Calculated properties

The point defect Sc_Al in chalcopyrite AlAgSe2 (1 of 10 replaced) was studied in SevenNet-l3i5 (machine-learned potential), where its substitution energy equals -1.3 eV.
S substituting for O (5-fold site) in BaAl2O4 (space group P6322) (1 in 24) was studied in MACE-MPA-0 (machine-learned potential), where its substitution energy equals 3.6 eV.
The point defect Zn_Al in AlRu4Ta3 (space group P4/mmm, tetragonal) (1 of 4 replaced) was studied in r2SCAN+SOC (remark: doubtful: it includes the strain energy of another functional's geometry), where its substitution energy equals 1.1 eV.
O substituting for N (next to 6 Mo) in NbMo2CrN4 (space group P3m1) (1 in 16) was studied in HSE06 (remark: doubtful: the cells may differ in a second way, such as a distortion that only some of them made, so their differences needn't come from the stated change), where its substitution energy equals -0.4 eV.
Within r2SCAN+rVV10, the point defect In_Al (next to 10 Al and 3 Co) in Al5Co2 (space group P63/mmc, hexagonal) (1 of 20 replaced) is found to have a substitution energy of 0.9 eV.
Sn substituting for Al (site 1 of 3) in GaAl3N2As2 (space group Pm) (1 in 12) was studied in PBEsol, where its substitution energy equals 1.9 eV.
Within OFR2, the point defect Ag_Cu in rhombohedral CuLaO3 (1 of 8 replaced) (remark: doubtful: it includes the strain energy of another functional's geometry) is found to have a substitution energy of 1.9 eV.
Within r2SCAN, the point defect Zr_Ti in AlWTaTi (space group F-43m, cubic) (1 of 8 replaced) is found to have a substitution energy of 0.5 eV.
Within BEEF-vdW, the point defect Ni_Cu (next to 4 Al and 8 Cu) in Al4Cu5 (space group I4/mmm, tetragonal) (1 of 15 replaced) (remark: doubtful: it includes the strain energy of another functional's geometry) is found to have a substitution energy of -0.7 eV.
The point defect Br_Te (7-fold site) in Au2CuTe4 (space group C2/m, monoclinic) (1 of 16 replaced) was studied in GAM (remark: doubtful: it includes the strain energy of another functional's geometry), where its substitution energy equals -0.8 eV.
Within r2SCAN+SOC, the point defect Sb_Si (4-fold site) in NiIrSi4 (space group R-3m, rhombohedral) (1 of 16 replaced) is found to have a substitution energy of 1.9 eV.
Te substituting for Se (site 7 of 8) in HfZr2TiSe8 (space group P3m1) (1 in 32) was studied in r2SCAN+D3(BJ)-ATM+SOC (remark: doubtful: it includes the strain energy of another functional's geometry), where its substitution energy equals 1.0 eV.
The point defect N_O (next to 1 Hf and 2 Zr) in TiZr2HfO8 (space group C2/m, monoclinic) (1 of 24 replaced) was studied in r2SCAN, where its substitution energy equals 5.6 eV.
Within HSE06, the point defect Sn_Ge in orthorhombic CaGeO3 perovskite (1 of 8 replaced) is found to have a substitution energy of 0.4 eV.
The point defect Mn_Si in 3C-SiC (1 of 16 replaced) was studied in PET-OMat-S (machine-learned potential), where its substitution energy equals 2.7 eV.
Within PET-OMAD-S (machine-learned potential), Sb substituting for Sn (next to 2 Ge and 2 Sn) in Sn2Ge3 (space group C2) (1 in 12) is found to have a substitution energy of 0.3 eV.
The point defect C_N (next to 2 Al, 3 In and 1 Sc) in AlIn2ScN4 (space group P2/m, monoclinic) (1 of 16 replaced) was studied in HSE06 (remark: doubtful: it includes the strain energy of another functional's geometry), where its substitution energy equals 3.8 eV.
The point defect P_O in quadruple perovskite Cu3Ru4LaO12 (1 of 24 replaced) was studied in HSE06 (remark: doubtful: this method may have relaxed the cell to another structure than the given one), where its substitution energy equals 2.0 eV.
Within HSE06, the point defect In_Mg in YLaMg4 (space group F-43m, cubic) (1 of 32 replaced) is found to have a substitution energy of -0.9 eV.
The point defect Li_K in Nb2NaKO6 (space group Pm, monoclinic) (1 of 4 replaced) was studied in rMS-RPBEl (remark: doubtful: it includes the strain energy of another functional's geometry), where its substitution energy equals -0.1 eV.
The point defect N_As in B4PAsSb2 (space group Pmm2, orthorhombic) (1 of 8 replaced) was studied in r2SCAN+D3(BJ)+SOC (remark: doubtful: it includes the strain energy of another functional's geometry), where its substitution energy equals 2.0 eV.
The point defect Os_Ru in Ru2SrO6 (space group P-31m, trigonal) (1 of 6 replaced) was studied in r2SCAN+rVV10 (remark: doubtful: it includes the strain energy of another functional's geometry), where its substitution energy equals -2.4 eV.
P substituting for N (next to 3 Mo and 3 W) in WMo2CrN4 (space group P-6m2) (1 in 16) was studied in r2SCAN+rVV10, where its substitution energy equals 2.7 eV.
The point defect Sc_Hf in ordered Hf0.25Zr0.75Bi (space group Pmmn, orthorhombic) (1 of 4 replaced) was studied in MACE-MPA-0 (machine-learned potential), where its substitution energy equals -0.7 eV.